- step Ir(CH2CHCH2)(CO)3* + O* → Ir(CH2CHCH2)(CO)2* + CO2* on Ir(211) with a preadsorbed O coverage of 7.7 nm⁻², 1.82 nm² cell: harmonic transition-state theory on RPBE//rev-vdW-DF2 (remark: an adsorbed state may be short-lived; it may split as it lands; the barrier may be too high, as the path starts above the reactants' lowest state; a lower path, on which other bonds change too, may exist; may be too fast, as any rise to the separated fragments isn't counted) log10 of the forward rate constant in s⁻¹ at 200 °C, per site at unit coverages -4.8, log10 of the forward rate constant in s⁻¹ at 300 °C, per site at unit coverages -1.8, log10 of the forward rate constant in s⁻¹ at 400 °C, per site at unit coverages 0.2
- CH3CH2I(ads) → C2H5(ads) + I(ads) on Rh(111) at a CH2CHCH2 precoverage of 3.0 nm⁻², 1.01 nm² cell: harmonic transition-state theory on rev-vdW-DF2 (remark: this method missed its lab check on clean surfaces' barriers) 200 °C forward rate constant, log10(k/s⁻¹) 7.6, 300 °C forward rate constant, log10(k/s⁻¹) 8.4, 400 °C forward rate constant, log10(k/s⁻¹) 8.9, log10 of the reverse rate coefficient in s⁻¹ per surface site at 300 °C, for unit coverages of the reacting species -3.1
- reaction H2* → 2 H* on Ru(10-15) precovered with 1.2 cymene per nm², 1.69 nm² cell, cymene: p-cymene: harmonic transition-state theory on rev-vdW-DF2 (remark: this method missed its lab check on clean surfaces' barriers; an adsorbed state may be short-lived; it may split as it lands) 200 °C forward rate constant, log10(k/s⁻¹) 13.0, 300 °C forward rate constant, log10(k/s⁻¹) 13.1, 400 °C forward rate constant, log10(k/s⁻¹) 13.1
- reaction Mo(PhMe)* → Mo* + PhMe* on Mo(110): harmonic transition-state theory on rev-vdW-DF2 (remark: this method missed its lab check on barriers; an adsorbate's ring lies on the surface, and has nearly left its metal) 200 °C forward rate constant, log10(k/s⁻¹) 8.7, 300 °C forward rate constant, log10(k/s⁻¹) 9.5, 400 °C forward rate constant, log10(k/s⁻¹) 10.0